DFT results

Ho5In4Zn in #123 by r2SCAN (remark: 4f levels left out) -> calculated band gap Eg 0.00 eV
Ca7Ga3N2 in #65 by r2SCAN -> V/N 23.1 A^3/atom